LDA on r2SCAN+rVV10 geometries gives Ta replacing Ga at the 180° (10-10) DW in wurtzite-phase GaN (zigzag inversion domain wall IDB*, defect charge +2, one defect in every 99 Å² of wall plane, wall held planar throughout its motion) (remark: not checked against measurements; uncorrected for its images' field, which can attract the wall) a barrier for the wall to step through the defect (easier direction) of 2.682 eV, a barrier for the wall to step through the defect (harder direction) of 2.875 eV, a highest overall climb for the wall to pass the defect (easier direction) of 3.662 eV and a highest overall climb for the wall to pass the defect (harder direction) of 3.712 eV.

r2SCAN+rVV10//rev-vdW-DF2 predicts that the reaction cyclo[C(CH(CH3)2)CHCH2C(CH3)CHCH]* → cymene* + H* on Ru(10-11) (cymene: p-cymene) (remark: the same calculation in rev-vdW-DF2 missed its lab check; the saddle is mainly another motion than the bond's breaking) has an activation barrier from the adsorbed reactant of 0.39 eV.

r²SCAN gives η-MgZn2 (P63/mmc) a lattice constant a of 5.134 Å and a lattice constant c of 8.415 Å. As measured, MgZn2 (P63/mmc) has a = 5.21, c = 8.54 Å (MgZn2 type (C14)).

r2SCAN+rVV10 predicts that wurtzite Al0.75Sc0.25N co-doped with Mg (8.33% of cation sites) and Ti (8.33% of cation sites) (0 GPa, Al28Sc12Ti4Mg4N48 quasirandom supercell, single configuration) has a static permittivity perpendicular to c (at fixed strain) of 9.75 and a static permittivity along c (at fixed strain) of 13.86.